* orthorhombic Co4 La3 Lu1 Sn2 (Amm2, no. 38): GGA-PBEsol net magnetic moment μ 0.12 μ_B/atom
* Al4B3P7 (Imm2): PET-MAD-S 1.6 (machine-learned potential) atomic volume 16.4 Å³/atom
* Cu (Fm-3m): WC density of states within about 0.2 eV of the Fermi energy 0.299 states/eV per atom, average electron speed at the Fermi level 10.88 10⁵ m/s
* AuSn4InSb4 (P2), at 1.5 GPa: HSE density of states within about 0.2 eV of the Fermi energy 0.420 states/eV per atom